DFT results

At the r2SCAN level, Sc substituting for Be (site 2 of 2) in BeP2 [C2/c] (1 in 8) shows a calculated maximum gap around the Fermi energy of 0.662 eV and a calculated energy separation between the highest filled and lowest empty states of 0.000 eV.
According to r2SCAN, BaCaPb4 [Pnma] has a formation enthalpy of -0.51 eV per atom.
At the PBEsol level, Y3PdIn2Al3(10-10) [P-62m] (d_slab = 12.3 Å) shows a calculated E_gap of 0.00 eV.
At the mBEEF level, KSrRhH6 [F-43m] shows a CBM effective mass of 0.65 m0.
According to r2SCAN, Ti3VZnAlC2 [Cm] has a mean V–neighbor distance (3 nearest neighbors) of 2.017 Å and a mean Ti–neighbor distance (3 nearest neighbors) of 2.098 Å.
At the r2SCAN+D3(BJ) level, a Hg(i)^× center in HgSe [Pnma] (in the mercury-rich limit, using a cell of 32 atoms) shows a defect formation energy of 1.27 eV.
At the SG4 level, Y3Au2Ga(110) [P4/mmm] (d_slab = 10.0 Å) (remark: doubtful: it includes the strain energy of another functional's geometry) shows a surface energy γ of 1.17 J/m².
At the PBEsol+SOC level, CoNi2Cu [P4/mmm] shows a DOS near EF (about ±0.2 eV) of 0.831 states/eV per atom, a maximum atom-resolved spin moment of 1.660 μ_B and a magnitude of the largest atomic orbital magnetic moment of 0.065 μ_B.
At the LDA level, a V(Ge)^× center (next to 2 Ge and 2 Si) in GeSi2 [Fmmm] (in the silicon-rich limit, using a cell of 60 atoms) (remark: doubtful: it includes the strain energy of another functional's geometry) shows a defect formation energy of 2.97 eV.
At the HSE06 level, K substituting for Rb in RbCdZrF7 [Cmcm] (1 in 4) shows a calculated maximum gap around the Fermi energy of 7.442 eV and a calculated energy separation between the highest filled and lowest empty states of 7.442 eV.
At the PBEsol+DMFT level, CrCo2(001) [Cmcm] (d_slab = 9.8 Å) shows a maximum long-time d-shell magnetic moment in the paramagnetic phase of 2.256 μ_B, a max. instantaneous d moment of 3.019 μ_B and a quasiparticle mass enhancement 1/Z of 2.175.
At the SG4 level, the (010) surface of HfGeN2O [Cc] (9.3 Å film) (remark: doubtful: the cells may differ in a second way, such as a distortion that only some of them made, so their differences needn't come from the stated change) shows an ionization energy of 4.32 eV.
According to HSE06, PtAu2Zn [P4/mmm] has a DOS near EF (about ±0.4 eV) of 0.147 states/eV per atom.
According to r2SCAN, a V(Nb)^× center (site 1 of 2) in a sheet of SnTiNb2S8 (36 atoms per supercell) (remark: doubtful) has a vacuum work function of 5.81 eV.
According to HISS, a Sb(Sn) center in Heusler TiNi2Sn (1/8 substitution) has a DOS near EF (about ±0.4 eV) of 0.325 states/eV per atom.
At the LDA level, the (010) surface of V3B4 [Immm] (4.5 Å film) shows a DOS near EF (about ±0.2 eV) of 0.909 states/eV per atom.